Calculated properties

| Formula | Space group | System | Theory | Result |
|---|---|---|---|---|
| Li₃NbSe₄ (lithium niobium selenide) | Pna2₁ | (110) face | r²SCAN | surface energy 0.24 J/m2 |
| RhPt₃Sb₄ (rhodium platinum antimonide) | P3̄m1 | (112̄0) face | r²SCAN | work function 4.76 eV |